Q: What does r²SCAN+rVV10 give for MnGeTe2 (space group Pm)?
A: The enthalpy of formation is -0.27 eV atom⁻¹.

Q: What does r²SCANh give for HgCaO2 (space group R-3m)?
A: The enthalpy of formation is -1.91 eV atom⁻¹.

Q: What does r²SCAN give for Pd12La4Sb (space group Im-3m)?
A: The enthalpy of formation is -0.86 eV atom⁻¹.

Q: What does r²SCAN give for Cu2Sr2K (space group P-6m2)?
A: The enthalpy of formation is -0.04 eV atom⁻¹.

Task: estimate the r²SCAN+rVV10 result for Cs3BSb2 (space group P21/c).
Answer: enthalpy of formation -0.35 eV atom⁻¹

Q: What does r²SCAN give for WAlInO6 (space group P42nm)?
A: The enthalpy of formation is -2.43 eV atom⁻¹.

Q: What does r²SCAN+rVV10 give for CuC2N3 (space group Cmcm)?
A: The enthalpy of formation is 0.32 eV atom⁻¹.

Q: What does r²SCAN+rVV10 give for NiAs-type BeTe (space group P63/mmc)?
A: The enthalpy of formation is 0.08 eV atom⁻¹.